Simulation summary

| Formula | Symmetry | Case | Theory | Remark | Result |
|---|---|---|---|---|---|
| orthorhombic nitrous oxide (N₂O) | Pnma | at 4 GPa | GAM | doubtful | harmonic mean of the directional hole effective masses 3.777 mₑ |
| trigonal CsRbPdSi₂ | P3m1 | - | r²SCAN | - | harmonic mean of the directional hole effective masses 0.605 mₑ; Hill shear modulus 8.01 GPa; aggregate Young's modulus Y (VRH) 21.07 GPa; elastic constant C11 18.60 GPa; elastic constant C12 10.30 GPa |